DFT results

crystal & space group & theory & formation energy per atom [eV atom⁻¹] \\
\hline
hexagonal WP & P63/mmc & DFT (r2SCAN) & 0.26 \\